First-principles data

At the PBEsol level, rhombohedral Zr2NbMo3 (R-3m) shows a frequency of the lowest Γ-point optical mode (negative values denote imaginary frequencies) of 158.3 cm⁻¹, an ab-plane electron-phonon resistivity at 300 K of 14.63 μΩ·cm, a phonon contribution to the c-axis resistivity at 300 K of 17.88 μΩ·cm, an e-ph coupling constant of 0.313 and an electronic mean free path ℓ at 300 K of 8.231 nm.
At the PET-MAD-S 1.6 (machine-learned potential) level, Ti4In3 (P6/mmm) shows a frequency of the lowest Γ-point optical mode (negative values denote imaginary frequencies) of 85.30 cm⁻¹.
At the PBEsol level, Zn2Cd4SeTe5 (P3m1) (-1.5% biaxial strain in the (0001) plane) shows a frequency of the lowest Γ-point optical mode (negative values denote imaginary frequencies) of 19.66 cm⁻¹.
At the HSE03 level, hexagonal YIr (P63/mmc) (remark: doubtful: it relaxed to a cell whose proportions differ from the given one's by over 8%) shows a frequency of the lowest Γ-point optical mode (negative values denote imaginary frequencies) of 73.12 cm⁻¹.